[r²SCAN+SOC] Ca6Zn5Ga (space group No. 65), (010) surface plane, 7.6 Å thick layer (remark: doubtful: it includes the strain energy of another functional's geometry): surface energy γ = 0.77 J m⁻²
[SevenNet-0 (machine-learned potential)] Tl2Cu2SnSe4 (space group Fmm2), (110) surface, 16.0 Å film: surface energy γ = 0.08 J m⁻²
[optB88-vdW] IrPdCuGa (space group No. 216), (110) surface plane, 8.4 Å thick layer (remark: doubtful: it includes the strain energy of another functional's geometry): surface energy γ = 1.68 J m⁻²
[MACE-MPA-0 (machine-learned potential)] ordered Cd0.5Zn0.5S (space group No. 122), (110) surface plane, 4.0 Å thick layer: surface energy γ = 0.29 J m⁻²